- α-Bi2Pd (space group C2/m, #12), initial structure: P-1: LDA (remark: doubtful: it includes the strain energy of another functional's geometry) relative energy vs. the C2/m polymorph -0.12 meV atom⁻¹